Simulation summary

Task: estimate the transition-state theory on HSE06-D3(BJ)//r2SCAN+rVV10 result for the etch step (*Si)GeBr3 + HF(g) + H2O(g) → *SiH + GeBr3F(g) + H2O(g) (HF breaking the last Ge-Si back bond, with H2O as the proton's relay) on Si(111), with one H on each top Si atom (1.15 nm² cell) (remark: r2SCAN+rVV10 missed its lab check on barriers).
Answer: base-10 logarithm of the first-order rate constant in s⁻¹ for reaction of the adsorbed reactant at 25 °C -38.4, base-10 logarithm of the first-order rate constant in s⁻¹ for reaction of the adsorbed reactant at 250 °C -17.3 and base-10 logarithm of the first-order rate constant in s⁻¹ for reaction of the adsorbed reactant at 600 °C -6.0

Task: estimate the r2SCAN+rVV10 result for the reaction [C4H9O3P]H* + Mo(NtBu)2(NMe2)2 → [C4H9O3P]Mo(NtBu)2(NMe2)* + HNMe2 (Mo(NtBu)2(NMe2)2 = bis(tert-butylimido)bis(dimethylamido)molybdenum) at a full inhibitor layer of butylphosphonic acid (bound by BuPO3H2 → PC4H10O3* + ½ H2; 5.6 per nm²) on clean (100) surface of TiN (1.78 nm² of surface per supercell) (remark: not checked against measurements; from a constrained structure, not a true saddle).
Answer: transition-state energy relative to the separated reactants 8.58 eV

Task: estimate the binary-encounter-Bethe (BEB) theory on Hartree-Fock orbitals with an ωB97M-V threshold result for gaseous ScH2 (name: scandium dihydride) (remark: not checked against measurements; Hartree-Fock's electronic state may differ from DFT's).
Answer: σ_ion (total, electron impact, 50 eV) 5.74 Å², σ_ion (total, electron impact, 70 eV) 5.63 Å², σ_ion (total, electron impact, 100 eV) 5.20 Å², σ_ion (total, electron impact, 200 eV) 3.89 Å², σ_ion (total, electron impact, 500 eV) 2.20 Å² and σ_ion (total, electron impact, 1000 eV) 1.32 Å²

Q: What does r²SCAN give for SiGe (space group F-43m) doped with 3.7×10²⁰ cm⁻³ Sb occupying 1.56% of the Ge sublattice (non-SOC calculation, ordered alloy host at its undoped r2SCAN lattice constants, periodic neutral impurity array) (remark: not checked against measurements)?
A: The penetration of the Fermi level into the conduction band is 0.146 eV.

Q: What does ωB97X-D3(BJ) give for gaseous Zn(CH3)I?
A: The dipole moment μ is 2.06 D.

Q: What does r2SCAN+rVV10 give for RuO4(ads) on clean Ir(111) (molecularly adsorbed at 0.98 per nm²) (remark: this method missed its lab check; at best metastable, as a reacted form is lower in r2SCAN+rVV10)?
A: The adsorption energy (negative if bound) is -3.40 eV.

Q: What does RPBE//rev-vdW-DF2 give for the reaction AlH(acac)* → Al(acac)* + H* on Mo(110) (acac: acetylacetonate) (remark: this method puts whole depositions too far uphill)?
A: The reaction energy with each species adsorbed separately is -0.20 eV.

Q: What does scalar-relativistic Hartree-Fock give for an isolated Cu⁰–Nb⁰ atom pair (lowest electronic state found, head-on collision, vs. center-of-mass energy) (remark: not checked against measurements)?
A: The minimum approach distance at an energy of 3000 eV is 0.4258 Å.

Task: estimate the DD-PBE0 on HSE06 geometries result for Co on Ga's site in InGaZnO4 in P2/m (Ga and Zn ordered in rows, charge 0, spin 2, about Cs symmetry, nucleus: In with 6 O at 2.16 to 2.24 Å, 3.66 Å from the atom with the most spin) (remark: the isotropic part lacks core polarization).
Answer: ¹¹⁵In isotropic hyperfine constant -3.50 MHz and axial component of the ¹¹⁵In hyperfine tensor, (A∥ − a_iso)/2 0.39 MHz

Task: estimate the B2GP-PLYP-D3(BJ)//ωB97X-D3(BJ) result for the gas-phase dissociative electron attachment e⁻ + pyrrole → C4H4N⁻ (SMILES C1=C[N]C=C1) + H (remark: not checked against measurements).
Answer: 0 K thermochemical threshold energy 1.88 eV

Q: What does HSE06 give for B substituting for Sn in free-standing monolayer 1T-SnS2 (remark: such sites, shapes and spins missed their lab check)?
A: The total spin magnetization for charge state 0 is 1 μB, the dNN(B–S), q = 0 is 1.91 Å, the B Bader charge, charge state 0 is 1.57 e, the total spin magnetization for charge state -1 is 0.0 μB, the dNN(B–S), q = -1 is 1.84 Å and the B Bader charge, charge state -1 is 1.71 e.

Q: What does HISS give for substitutional N at the O site in amorphous Ga2O3 (at an O site with original Ga–O bond lengths of 1.82, 1.91 and 1.95 Å, EF at the CBM, referenced to ½N2 and ½O2) (remark: a learned potential made the glass; not checked against measurements, and a related check on crystals missed; one site in one model)?
A: The formation energy at charge +1 is 7.35 eV and the formation energy at charge -1 is 3.49 eV.

Task: estimate the ωB97M-V//ωB97X-D3(BJ) result for SnF2Br2⁺ → Br⁺ + SnF2Br in the gas phase (remark: not checked against measurements).
Answer: dissociation energy (T = 0 K) 3.52 eV

Q: What does detailed balance with unit sticking on rev-vdW-DF2 give for Co(iPr-amd)2 adsorbed on Si-terminated CoSi2(111) (iPr-amd: N,N'-diisopropylacetamidinate) (remark: this method missed its lab check on binding energies)?
A: The log10 of the desorption rate constant in s⁻¹ at 200 °C is -4.9, the log10 of the desorption rate constant in s⁻¹ at 300 °C is -0.1 and the log10 of the desorption rate constant in s⁻¹ at 400 °C is 3.2.

Task: estimate the HSE06-D3(BJ)//r2SCAN+rVV10 result for the reaction O-[C5H15N2Si]* + HfCl4 → O-HfCl3* + [C5H15N2Si]Cl at a full inhibitor layer of tris(dimethylamino)(methyl)silane (bound by SiMe(NMe2)3 + H* → SiC5H15N2* + C2H7N; 1.4 per nm²) on amorphous SiO2 with 4.1×10¹⁴ OH/cm² (1.45 nm² of surface per supercell) (remark: not checked against measurements; one patch of a glass that a learned potential made; other bonds change too; the slab has a lower form).
Answer: ΔE_rxn (separated reactants → adsorbed products) -1.08 eV and reaction energy between isolated reactants and isolated products -0.25 eV

Q: What does r2SCAN (VASP) give for Cu occupying an interstitial site at an APB on the (110) plane of gallium phosphide in F-43m, No. 216 (with an in-plane translation away from the ideal structure, q = +1)?
A: The net atomic charge of Cu from Bader analysis, lowest-energy site in the fault is 0.3 e, the distance from Cu to its nearest P neighbour at the most energetically favourable site in the fault is 2.312 Å, the net atomic charge of Cu from Bader analysis, far from the fault is 0.3 e and the minimum Cu–P distance far from the fault plane is 2.381 Å.

Task: estimate the rev-vdW-DF2//r2SCAN+rVV10 result for the reaction MoCl5 → MoCl4* + Cl* at a full inhibitor layer of butanethiol (bound by BuSH → C4H9S* + H*; 0.8 per nm²) on pristine amorphous HfO2 (1.19 nm² of surface per supercell) (remark: not checked against measurements; from a constrained structure, not a true saddle; its electronic state is in doubt; one patch of a glass that a learned potential made).
Answer: transition-state energy relative to the separated reactants -1.58 eV and Ea from the adsorbed state 0.72 eV

Task: estimate the RPBE + harmonic transition-state theory on rescaled r2SCAN geometries and vibrations result for interstitial oxygen diffusion in ditantalum nitride in P-31m, No. 162 (fastest direction, in the (001) plane, at 1 bar O2, assuming a dilute solution and no compound formation) (remark: not checked against measurements; beyond the dilute limit, so only a formal value).
Answer: log10 permeability in atoms/(m·s) at 100 °C 15.9, log10 permeability in atoms/(m·s) at 400 °C 16.5 and log10 permeability in atoms/(m·s) at 800 °C 16.8

Task: estimate the harmonic transition-state theory on rev-vdW-DF2 result for the reaction chain-C6* → CCCCC* + C* on Si-terminated NbSi2(10-12) (chain-C6: a chain of bare carbon atoms) (remark: this method missed its lab check on barriers; the surface itself rearranges).
Answer: log10(k1/s⁻¹), forward step, T = 200 °C -7.6, log10(k1/s⁻¹), forward step, T = 300 °C -3.9, log10(k1/s⁻¹), forward step, T = 400 °C -1.2 and log10(k_rev/s⁻¹) at 300 °C, per site at unit coverages 1.5

Q: What does RPBE give for tungsten in Im-3m, No. 229 (tensile loading in the [100] direction, uniaxial stress state)?
A: The true axial stress σt under 15% tensile strain is 27.6 GPa and the true axial stress σt under 17.5% tensile strain is 26.5 GPa.

Task: estimate the r²SCAN result for the nitrogen–phosphorus complex (NC–PC) in 4H-silicon carbide (4H structure, net charge 0, Cs-symmetric geometry).
Answer: ⟨d(N–Si)⟩ (defect N, 2 neighbors, 96-site cell, 1 k-point) 1.835 Å and total spin magnetic moment 0 μB

Task: estimate the PBE0-D3(BJ)//ωB97X-D3(BJ) result for the gas-phase dissociative electron attachment e⁻ + La(iPrCp) → La + iPrCp⁻ (remark: not checked against measurements; a ground state's spin is unsure; an atom's spin-orbit lowering may be too small).
Answer: 0 K thermochemical threshold energy 2.38 eV

Task: estimate the r²SCAN result for a vacancy on the nitrogen sublattice (VN) in disilicon dinitride oxide in Cmc21, No. 36 (net magnetization 0 μB (q = +3), 1 μB (q = +2)) (remark: the same atoms are lower as another defect; one charge is never the lowest (negative U); one vibration describes it poorly; such values missed their lab check).
Answer: effective phonon energy ħΩ in charge state +3, along the +3/+2 configuration coordinate 39 meV, Huang–Rhys factor S for relaxation in charge state +2 from the geometry of charge state +3 79, effective phonon energy ħΩ in charge state +2, along the +3/+2 configuration coordinate 34 meV and full width at half maximum of the emission band at 0 K for electron capture at charge +3 0.53 eV

Q: What does RPBE + a Boltzmann size-effect model give for Heusler Ni2TaAl ((111)-oriented single crystal, current direction [10-1], completely diffuse boundary scattering at the surfaces) (remark: not checked against measurements; its bulk resistivity comes from a calculation that missed its lab check; the lattice has imaginary phonons at 295 K in one or more functionals)?
A: The 295 K resistivity of a square nanowire, 5 nm × 5 nm cross-section is 88.9 μΩ·cm, the 295 K resistivity of a square nanowire, 10 nm × 10 nm cross-section is 74.8 μΩ·cm and the 295 K resistivity of a square nanowire, 20 nm × 20 nm cross-section is 68.2 μΩ·cm.